We ran r2SCAN meta-GGA on tetragonal ZrRu₄Sn₃ in I4/mmm, no. 139 and found that its E_f is -0.36 eV atom⁻¹.
When AuInSe2 in P-1 is calculated with r2SCAN+rVV10, the hole effective mass at 22° from the normal to the ac plane is 0.56 m0, the hole band mass in a direction inclined at 14° to [100] is 1.1 m0 and the hole mass m_h at 20 degrees from [111] is 3.0 m0.
When orthorhombic Ce₂Rh₃Bi₅ in Cmc2₁, no. 36 is calculated with r2SCAN meta-GGA, the density of electronic states at ε_F is 0.45 per eV per atom.
When rhombohedral RbNaSn₂Br₆ in R3, no. 146 is calculated with r2SCAN+rVV10, the hole effective mass in the ab plane is 0.33 m0 and the hole eff. mass (c direction) is 0.32 m0.
When monoclinic Y₂CoSi in P2₁/m, no. 11 is calculated with r2SCAN meta-GGA, the E_f is -0.48 eV atom⁻¹.
We ran r2SCAN meta-GGA on rhombohedral LaCu₂Al in R-3m, no. 166 and found that its unscreened plasma frequency is 4.60 eV, its Fermi-surface rms average of v_F is 4.89 ×10⁵ m/s, its product of resistivity and mean free path is 13.3 ×10⁻¹⁶ Ω m², its ω_p,min is 3.54 eV, its maximum plasma frequency is 5.05 eV and its resistivity × MFP along the best axis is 12.0 ×10⁻¹⁶ Ω m².
We ran r2SCAN+rVV10 on monoclinic NaTl₅I₆ in C2/m, no. 12 and found that its per-atom electron population of the occupied Tl(6s) states is 2.0, its occupied Tl 6s band center relative to the valence band maximum is -4.13 eV, its per-atom electron population of the occupied Tl(6p) states is 0.9, its per-atom electron population of the occupied I(5p) states is 5.3 and its occupied I 5p band center relative to the valence band maximum is -1.65 eV.
We ran r2SCAN meta-GGA on tetragonal CeMn₄Al₈ in I4/mmm, no. 139 and found that its per-atom electron population of the occupied Al(3p) states is 2.2 and its occupied Al 3p band center relative to the Fermi level is -3.57 eV.
We ran r2SCAN+rVV10 on rhombohedral KGdTe₂ in R-3m, no. 166 and found that its per-atom electron population of the occupied K(3p) states is 6.0, its occupied K 3p band center relative to the valence band maximum is -13.69 eV, its per-atom electron population of the occupied Gd(5d) states is 1.8, its per-atom electron population of the occupied Gd(4f) states is 7.1, its occupied Gd 4f band center relative to the valence band maximum is -5.09 eV and its per-atom electron population of the occupied Te(5s) states is 1.7.
We ran r2SCAN + SOC on tetragonal Mn₅Pd₁₅B in P4/mmm, no. 123 and found that its MAE/V is -0.17 MJ/m³, its MAE is -0.067 meV per magnetic atom and its spin contribution to the magnetization is 0.90 T.
When InP in P42/mnm is calculated with r2SCAN+rVV10 shifted to the HSE06 gap, the zero-frequency electronic refractive index is 2.93, the ε_∞ is 8.59, the refractive index at a wavelength of 589 nm is 3.31, the long-wavelength birefringence is 0.022, the 589 nm birefringence is 0.044 and the lowest photon energy with direct absorption coefficient α_dir ≥ 1 μm⁻¹ is 1.61 eV. When InP (F-43m) is measured, the refractive index is 3.17 (at 1500 nm) and the electronic permittivity is 9.52 (single crystal, optical value extrapolated to zero energy).
We ran r2SCAN meta-GGA on MgPd4Sb2 in P4/mmm and found that its absorptive part of the interband relative permittivity at 3 eV is 9.8 and its absorptive part of the interband relative permittivity at 5 eV is 6.5.
We ran r2SCAN meta-GGA on η-Mo₃Fe₃N and found that its Mo 4d projected DOS at the Fermi level (states/eV per Mo atom) is 0.98, its Fe 3d projected DOS at the Fermi level (states/eV per Fe atom) is 0.68 and its N 2p projected DOS at the Fermi level (states/eV per N atom) is 0.12.
When monoclinic BiScBr₆ in C2, no. 5 is calculated with r2SCAN+rVV10, the minimum Sc–Br interatomic distance is 2.65 Å and the minimum Bi–Br interatomic distance is 2.85 Å.
We ran r2SCAN shifted to the HSE06 gap on tetragonal Ca₄SnS₅ in I4, no. 79 and found that its real part of the refractive index at 589 nm with the electric field perpendicular to c is 2.58 and its index of refraction along c at a wavelength of 589 nm is 3.79.
We ran r2SCAN+U on tetragonal MnSnF₄ in I4₁md, no. 109 and found that its valence-band separation E_v1 − E_v2 within the VBM spin channel is 0.30 eV.